First-principles data

Crystal  Method  Initial-state B-N bond length for the ligand that is lost [Å]  Summed Wiberg-Mayer bond order to the departing ligand  Relaxed force constant of the breaking bond [N/m]  net Bader charge on the leaving group in the reactant [e]  Electronic bond dissociation energy without fragment relaxation [kJ mol⁻¹]
gas-phase reaction BMe2(NHMe) → BMe2 + NHMe  PBE0-D3(BJ)  1.399  1.36  633  -0.72  562
the gas-phase reaction BH3(NMe3) → BH3 + NMe3  PBE0-D3(BJ)  1.630  0.73  209  0.06  242